Simulation summary

Boltzmann equation in r2SCAN+U gives Y₆Cu₁₁O₂₄ [P-1] a wave-like tunneling fraction of the lattice thermal conductivity at 300 K from the Boltzmann transport equation with r2SCAN+U of 4.31 % and a mean relative phonon linewidth at 300 K (BTE, r2SCAN+U) of 0.94 %.